Computed values

Mo [Im-3m], Mn-N pair (Mn on Mo's site and interstitial N), 108-site supercell / r²SCAN (remark: not checked against measurements; the functionals find different magnetic states; this functional magnetizes the host in some of these cells, perhaps spuriously; the interaction reaches far, so further shells and periodic images may matter; only an order of magnitude, with no vibrational entropy) / log10 of the equilibrium association constant K = [XY]/([X][Y]) in dilute solution at 100 °C (pair and free-solute concentrations per host atom): 10.8 / log10 of the equilibrium association constant K = [XY]/([X][Y]) in dilute solution at 400 °C (pair and free-solute concentrations per host atom): 6.1